Computed values

Formula & System & Functional & Remark & O 1s binding energy shift without final-state effects, relative to the O average in the defect-free film [eV] & O 1s BE shift (initial state only, same atom, defective minus pristine) [eV] \\
\hline
InGaZnO$_{4}$ (amorphous, low density, 5.24 g/cm³) & O atom (bonded to 2 In, 1 Ga and 1 Zn; 3.59 Å from the defect) at interstitial H (charge -1; as a hydroxyl; nearest metals Ga at 2.6 Å, In at 2.7 Å, In at 2.7 Å, In at 2.9 Å and Zn at 3.0 Å) & r2SCAN meta-GGA & not checked against measurements; a learned potential made the glass; metals trap two of the electrons, and in HSE06 such forms are almost never as stable as charge +1; includes a lasting rearrangement of the glass; without the cell's charged background, about 0.2 eV higher per unit of positive charge; with the core hole its sign may differ & 0.13 & -0.04 \\